Calculated properties

[r2SCAN+rVV10] amorphous Si3N4 with 4.3 NH2 and 4.3 NH per nm², methylsilane adsorbed, 1.16 nm² cell (remark: one patch of a glass that a learned potential made; the slab has a lower form): shortest adsorbate–surface Si–N distance (Si of the adsorbate, N of the surface) = 3.05 angstrom, net Bader charge on the adsorbed molecule = -0.02 e